Calculated properties

compound & symmetry & case & experiment & functional & remark & result \\
\hline
NbAs2 (niobium diarsenide) & C2/m & (10-1) facet & - & r²SCAN & - & surface energy 1.1 J/m² \\
Y6As5 & C2/m & - & - & GGA-PBEsol & - & density 5.41 g/cm³; energy above competing phases 12 meV/atom; states at Fermi level 0.26 per eV per atom \\
TbS2 (terbium disulfide) & P21/c & - & - & HSE06 & 4f levels left out & theoretical band gap 1.0 eV \\
Nb-1212 (NbCu2GdSr2O8) & I4/mcm & - & - & r²SCAN+U & - & magnetic moment 0.0 μB per atom \\
Cu3Ni & Pm-3m & - & - & r²SCAN & - & shear modulus 59 GPa; Young's modulus 159 GPa \\
ScBi3O6 & R-3 & - & - & r²SCAN & - & magnetic moment 0.0 μB per atom \\
rock-salt ThN & Fm-3m & - & bulk modulus 175 GPa (298 K) & r²SCAN & - & bulk modulus 186 GPa \\
InHf2N & P63/mmc & temperature: 300, grain: 20, mass of: N, mass: 56.0 & - & Boltzmann equation in r²SCAN, with N's mass set to 56 & without scattering by electrons; metallic, and in good metals electrons carry most of the heat; the lattice part leaves out scattering by electrons, so may be too high & lattice thermal conductivity along b at 300 K by the Boltzmann equation in r2SCAN, with one element's mass changed 16.21 W/(m K); lattice thermal conductivity along c at 300 K by the Boltzmann equation in r2SCAN, with one element's mass changed 8.68 W/(m K); mean lattice thermal conductivity in grains of 20 nm at 300 K by the Boltzmann equation in r2SCAN, with one element's mass changed 5.25 W/(m K) \\